{"formula": "[Sn(C5H7O2)(OH)(H2O)] in water", "case": "distorted seesaw, singlet, ligand bound by 2 carbonyl O; ligand, in any protonation state: acetylacetonate", "xc": "ωB97M-V/SMD//B3LYP-D4 with no outer waters", "IAO charge on Sn [e]": 1.08, "intrinsic atomic orbital charge on the acetylacetonate ligand [e]": -0.51, "IAO charge on the water ligand [e]": 0.06, "IAO charge on the hydroxide ligand [e]": -0.62, "partial charge on the most positive H atom from intrinsic atomic orbital analysis [e]": 0.417}